First-principles data

According to transition-state theory on rev-vdW-DF2//r2SCAN+rVV10 (no better than guessing on published processes), the initial uptake of (tert-butylimido)tris(dimethylamido)tantalum after the inhibitor aniline (100 Pa; a layer with a one-molecule gap in each cell wherever it stays) on W(110) (clean) vs. a-SiO2 (4.1 OH nm⁻²) (precursor at 10 Pa) (remark: this method missed its lab check on sticking probabilities; first steps on ideal surfaces, not a film's selectivity; one patch of a glass that a learned potential made; the slab has a lower form; this approach missed its lab check on selectivity; uptake on W(110) may be too high) has a log10(R_W(110)/R_SiO2) for uptake at 150 °C of 0.0.